Formula & Space group & Theory & Result \\
\hline
C24H34CoN2O10 & P-1 & r2SCAN+rVV10 & average cobalt spin moment with its induced spin polarisation included 3 Bohr magnetons \\
BaNi(SeO3)2 & C2/c & r2SCAN+U & average nickel spin moment with its induced spin polarisation included 2 Bohr magnetons \\
OsICl6 & C2/m & r2SCAN+rVV10 & average osmium spin moment with its induced spin polarisation included 3 Bohr magnetons \\
rhombohedral AcB2MoO6 & R-3 & r2SCAN+U & average molybdenum spin moment with its induced spin polarisation included 3 Bohr magnetons \\
rhombohedral K2NiO6P2 & R-3m & r2SCAN+U & average nickel spin moment with its induced spin polarisation included 2 Bohr magnetons \\
Cs3Cr2Cl7 & I4/mmm & DFT-r2SCAN & average chromium spin moment with its induced spin polarisation included 4 Bohr magnetons \\
tetragonal GaO6RhTa & P42nm & DFT-r2SCAN & average rhodium spin moment with its induced spin polarisation included 1 Bohr magnetons \\
orthorhombic CsFeS2 & Immm & DFT-r2SCAN & average iron spin moment with its induced spin polarisation included 4.12 Bohr magnetons \\
triclinic Mg2MnO6Sb & P1 & r2SCAN+U & average manganese spin moment with its induced spin polarisation included 4 Bohr magnetons \\
orthorhombic Fr2MnTe2 & Ibam & DFT-r2SCAN & average manganese spin moment with its induced spin polarisation included 4.89 Bohr magnetons \\
monoclinic CMnO7S & P21/m & r2SCAN+U+rVV10 & average manganese spin moment with its induced spin polarisation included 3 Bohr magnetons \\
Pd4PtCu & P2/m & DFT-r2SCAN & average platinum spin moment with its induced spin polarisation included 0.27 Bohr magnetons \\
tetragonal Cs2F5NiOTl & I4mm & r2SCAN+U & average nickel spin moment with its induced spin polarisation included 2 Bohr magnetons \\
trigonal Cl6HfTi & P-31c & r2SCAN+U+rVV10 & average titanium spin moment with its induced spin polarisation included 2 Bohr magnetons \\
orthorhombic CoSbY & Pnma & DFT-r2SCAN & average cobalt spin moment with its induced spin polarisation included 0.99 Bohr magnetons \\
triclinic C12H18MnO14S2 & P-1 & r2SCAN+U+rVV10 & average manganese spin moment with its induced spin polarisation included 5 Bohr magnetons \\
Ba3CoNb2O9 & P-3m1 & r2SCAN+U & average cobalt spin moment with its induced spin polarisation included 3 Bohr magnetons \\
monoclinic CuO8S2 & C2/m & r2SCAN+rVV10 & average copper spin moment with its induced spin polarisation included 1 Bohr magnetons \\
trigonal Cs3KO8Ru2 & P-3m1 & DFT-r2SCAN & average ruthenium spin moment with its induced spin polarisation included 2 Bohr magnetons \\
NiScTeO6 & P42nm & r2SCAN+U & average nickel spin moment with its induced spin polarisation included 1 Bohr magnetons \\
PdSeF6 & R-3 & DFT-r2SCAN & average palladium spin moment with its induced spin polarisation included 2 Bohr magnetons \\
trigonal Cl6Cs2NaNi & P-3m1 & DFT-r2SCAN & average nickel spin moment with its induced spin polarisation included 1 Bohr magnetons \\
orthorhombic NiO4S & Pnma & r2SCAN+U & average nickel spin moment with its induced spin polarisation included 2 Bohr magnetons \\
tetragonal Ag2CoI4 & I-42m & r2SCAN+U+rVV10 & average cobalt spin moment with its induced spin polarisation included 3 Bohr magnetons \\
tetragonal Cu2FeSe4Si & I-42m & DFT-r2SCAN & average iron spin moment with its induced spin polarisation included 4 Bohr magnetons \\
monoclinic ClGdMoO4 & C2/m & DFT-r2SCAN & average gadolinium spin moment with its induced spin polarisation included 7 Bohr magnetons \\
AgMnS2 & P-1 & DFT-r2SCAN & average manganese spin moment with its induced spin polarisation included 3.92 Bohr magnetons \\
CrGeTe3 & R-3 & r2SCAN+rVV10 & average chromium spin moment with its induced spin polarisation included 3 Bohr magnetons \\
cubic GaMn4Mo & F-43m & DFT-r2SCAN & average manganese spin moment with its induced spin polarisation included 1.8 Bohr magnetons \\
CrGe2NaO6 pyroxene & - & r2SCAN+U & average chromium spin moment with its induced spin polarisation included 3 Bohr magnetons \\
trigonal GeMoO6Pa & P-31c & r2SCAN+U & average molybdenum spin moment with its induced spin polarisation included 3 Bohr magnetons \\
trigonal AsMnO6Sr & P312 & DFT-r2SCAN & average manganese spin moment with its induced spin polarisation included 1.99 Bohr magnetons \\